Computed values

LaPd2Al3 [P6/mmm], Ni substituting for Pd, 1 in 12 | r2SCAN | substitutional energy 0.91 eV